{"compound": "cubic ZrFe2Zn20", "space_group": "Fd-3m, No. 227", "method": "r²SCAN + SOC", "orbital moment per Zr atom (M ∥ a) [μ_B]": -0.006, "orbital moment per Fe atom (M ∥ a) [μ_B]": 0.042}
{"compound": "orthorhombic Ta6Rh5Ir", "space_group": "Immm, No. 71", "method": "r²SCAN", "tantalum 5d occupation number per atom": 3.9, "centre of gravity of the occupied Ta 5d states with respect to the Fermi energy [eV]": -2.70, "rhodium 4d occupation number per atom": 8.2, "centre of gravity of the occupied Rh 4d states with respect to the Fermi energy [eV]": -3.14, "iridium 5d occupation number per atom": 7.9, "centre of gravity of the occupied Ir 5d states with respect to the Fermi energy [eV]": -3.50}